Q: What does LDA+U give for Ca2CrO4 [I4/mmm]?
A: The net spin moment is 0.3 Bohr magnetons per atom.

Q: What does LDA give for K<sub>2</sub>LiOCl [P4/mmm]?
A: The hole effective mass (harmonic mean over directions) is 1.736 mₑ.

Q: What does B3PW91 give for Ca2AsH [P-3m1]?
A: The calculated direct band gap is 2.098 eV.

Task: estimate the HISS result for the sodium aluminum oxide NaAlO<sub>2</sub> [I-42d] (at the lattice parameters of NaGaO<sub>2</sub>).
Answer: softest optical mode frequency at q = 0 (negative if unstable) 112.5 cm-1

Task: estimate the r2SCAN result for CsKTa2O6 [Fm-3m] (remark: doubtful).
Answer: hole effective mass (harmonic mean over directions) 1.456 mₑ

Q: What does r2SCAN give for intermetallic Pd<sub>5</sub>Hg [Cmmm]?
A: The mass density is 12.91 g/cc, the mean distance to the closest neighbouring atom is 2.771 angstrom, the unit cell dimension a is 3.910 angstrom, the unit cell dimension b is 12.03 angstrom, the unit-cell edge length c is 4.006 angstrom and the average of the 12 shortest interatomic distances from the Hg site is 2.826 angstrom.

Q: What does PET-OMat-S (machine-learned potential) give for the vanadium tungsten carbide V<sub>2</sub>WC<sub>2</sub> [R3m]?
A: The formation energy is -0.4 eV atom⁻¹.

Q: What does r2SCAN give for intermetallic HfTi<sub>2</sub>Ru [P4/mmm]?
A: The mass density is 9.210 g/cc, the mean distance to the closest neighbouring atom is 2.736 angstrom, the unit cell dimension a is 3.099 angstrom, the unit-cell edge length c is 7.045 angstrom and the average of the 12 shortest interatomic distances from the Hf site is 3.023 angstrom.